First-principles data

With HISS, we obtain for the (100) Ge3 Nb1 Ti4 surface (space group #140) (10.0 Å slab) a calculated energy band gap of 0.00 eV.